ruthenium at the Σ5 (210)[001] symmetric tilt grain boundary in fcc iridium, one solute atom per 0.83 nm² by PBEsol (remark: the same calculation in r2SCAN missed its lab check) -> solute segregation energy to the lowest-energy site from a substitutional site in bulk Ir (negative if bound) -0.01 eV